DFT (r2SCAN) run on Zn2Ni3Ti2 (R-3m) finished: formation energy per atom = -0.4 eV per atom